Calculated properties

| crystal | system | method | remark | initial-state O 1s core-level shift (CLS) from the mean O binding energy in the defect-free film [eV] | change in the atom's initial-state O 1s binding energy on introducing the defect [eV] |
|---|---|---|---|---|---|
| amorphous InGaZnO4 quenched at 270 K/ps | O atom (bonded to 2 Ga and 1 Zn; 3.24 Å from the defect) at an O vacancy holding one H (charge -1; as H on metal; the missing O was bonded to 2 In and 1 Ga; nearest metals Zn at 1.7 Å, In at 2.0 Å, In at 2.5 Å, Zn at 3.0 Å and Ga at 3.5 Å) | r²SCAN | not checked against measurements; a learned potential made the glass; it may ionize in a larger cell; metals trap two of the electrons, and in HSE06 such forms are almost never as stable as charge +1; without the cell's charged background, about 0.2 eV higher per unit of positive charge; with the core hole its sign may differ | -0.13 | 0.10 |